LDA gives HgZn2S2Se (P3m1) a frequency of the lowest Γ-point optical mode (negative values denote imaginary frequencies) of 26.48 cm-1.